anatase TiO2 [I4_1/amd], defect pair of F substituting for O and Mg substituting for Ti, charge -1, atom: Mg with 5 O at 1.99 to 2.10 Å and 1 F at 2.09 Å, part of the defect by PBEsol ΔSCF on r²SCAN geometries (remark: such values missed their lab check, which had only other elements; the frozen core may make Mg's shifts 10 to 20% too large) -> Mg 2p core-level shift with respect to Mg_Ti in the -2 charge state 0.35 eV
wurtzite GaN, defect pair of Mg substituting for Ga and a F interstitial defect, charge -2, atom: Mg with 1 F at 1.88 Å and 4 N at 2.05 to 2.14 Å, part of the defect by HSE06 ΔSCF on r²SCAN geometries (remark: such values missed their lab check, which had only other elements; the frozen core may make Mg's shifts 10 to 20% too large) -> Mg 2p core-level shift with respect to Mg_Ga in the -1 charge state -0.30 eV
beta-Si3N4 [P63/m], Mg on Si's site next to interstitial O, charge -2, atom: Mg with 4 N at 1.94 to 2.02 Å and 1 O at 2.04 Å, part of the defect by r²SCAN ΔSCF (remark: such values missed their lab check, which had only other elements; the frozen core may make Mg's shifts 10 to 20% too large) -> Mg 2p core-level shift with respect to Mg_Si in the -2 charge state 0.25 eV, initial-state term of ΔEB(Mg 2p) (reference: Mg on the Si site, defect charge -2) 0.22 eV, final-state relaxation contribution to the Mg 2p BE shift (reference: Mg on the Si sublattice at charge -2) 0.03 eV
α-quartz SiO2, defect pair of Mg substituting for Si and Mg substituting for Si, charge 0, atom: Mg with 4 O at 1.88 to 2.16 Å, part of the defect by r²SCAN ΔSCF (remark: such values missed their lab check, which had only other elements; the frozen core may make Mg's shifts 10 to 20% too large) -> Mg 2p core-level shift with respect to Mg_Si in the -2 charge state 4.31 eV, initial-state term of ΔEB(Mg 2p) (reference: Mg on the Si site, defect charge -2) 4.26 eV, final-state relaxation contribution to the Mg 2p BE shift (reference: Mg on the Si sublattice at charge -2) 0.05 eV
MgO [Fm-3m], vacancy on the Mg sublattice, charge -2, atom: Mg with 6 O at 1.98 to 2.12 Å, 4.2 Å from the defect by PBEsol ΔSCF on r²SCAN geometries (remark: such values missed their lab check, which had only other elements; the frozen core may make Mg's shifts 10 to 20% too large) -> Mg 2p binding energy shift with respect to the pristine bulk -0.93 eV
ZnGaInO4 [P2/m], defect pair of Mg substituting for Zn and a vacancy on the Ga sublattice, Ga and Zn ordered in rows, charge -3, atom: Mg with 5 O at 1.96 to 2.06 Å, part of the defect by HSE06 ΔSCF on r²SCAN geometries (remark: such values missed their lab check, which had only other elements; the frozen core may make Mg's shifts 10 to 20% too large) -> Mg 2p core-level shift with respect to Mg_Zn in the 0 charge state -1.43 eV
monoclinic HfO2 [P21/c], Mg on Hf's site next to a vacancy of O, charge -2, on the O site with 4 Hf at 2.14 to 2.25 Å, atom: Mg with 6 O at 2.02 to 2.44 Å, part of the defect by PBEsol ΔSCF on r²SCAN geometries (remark: such values missed their lab check, which had only other elements; the frozen core may make Mg's shifts 10 to 20% too large) -> Mg 2p core-level shift with respect to Mg_Hf in the -2 charge state -0.21 eV
Si-I, Mg interstitial defect, charge +2, atom: Mg with 10 Si at 2.50 to 2.78 Å, part of the defect by HSE06 ΔSCF on r²SCAN geometries (remark: such values missed their lab check, which had only other elements; one k-point can split like atoms by about 0.3 eV; the frozen core may make Mg's shifts 10 to 20% too large) -> Mg 2p core-level shift with respect to Mg_Si in the -2 charge state 4.23 eV
α-Al2O3 [R-3c], Mg on Al's site next to interstitial H, charge 0, atom: Mg with 6 O at 1.87 to 2.22 Å and 1 H at 1.97 Å, part of the defect by PBEsol ΔSCF on r²SCAN geometries (remark: such values missed their lab check, which had only other elements; the frozen core may make Mg's shifts 10 to 20% too large) -> Mg 2p core-level shift with respect to Mg_Al in the -1 charge state 0.75 eV
wurtzite AlN [P63mc], Mg on Al's site next to a vacancy of N, charge 0, atom: Mg with 3 N at 2.01 to 2.03 Å, part of the defect by HSE06 ΔSCF on r²SCAN geometries (remark: such values missed their lab check, which had only other elements; the frozen core may make Mg's shifts 10 to 20% too large) -> Mg 2p core-level shift with respect to Mg_Al in the -1 charge state 1.03 eV